Calculated properties

Crystal	Space group	Theory	Minimum optical phonon frequency ω_min at the Γ point (imaginary modes negative) [cm-1]
RuPt	P4/mmm, tetragonal	PET-OMAD-S (machine-learned potential)	163.0